formula, symmetry, system, theory, remark, anisotropic part (A∥ − A_iso)/2 of the ⁶³Cu hyperfine interaction [MHz]
low quartz (SiO2), -, "pair made of Hf at the Si position and Cu in an interstitial position (Hf_Si–Cu_i), charge +2, spin 1/2, about C1 symmetry, nucleus: Cu with 4 O at 1.89 to 2.24 Å, part of the defect and with the most spin", PBEsol on HSE06 geometries, "transition-metal guests' couplings missed their lab check; the orbital term is left out, and may be large", 204
B4 ZnO, -, "pair made of Cu at the Zn position and an O vacancy defect (CuZn–VO), charge 0, spin 1/2, about Cs symmetry, nucleus: Cu with 3 O at 1.91 to 1.95 Å, part of the defect and with the most spin", HSE06, "transition-metal guests' couplings missed their lab check; this charge is never the stable one; the orbital term is left out, and may be large", -269
monoclinic HfO2, -, "pair made of Ca at the Hf position and Cu in an interstitial position (Ca_Hf–Cu_i), charge 0, spin 1/2, about C1 symmetry, nucleus: Cu with 4 O at 1.90 to 1.94 Å, 1 Ca at 2.52 Å and 1 Hf at 2.58 Å, part of the defect and with the most spin", PBEsol on HSE06 geometries, "transition-metal guests' couplings missed their lab check; the orbital term is left out, and may be large", -207
3C-SiC, F-43m, "Cu on Si's site, 3C polytype, charge +1, spin 1, about C3v symmetry, nucleus: Cu with 4 C at 2.00 to 2.03 Å, part of the defect and with the most spin", DD-PBE0 on HSE06 geometries, "transition-metal guests' couplings missed their lab check; the orbital term is left out, and may be large", -53.0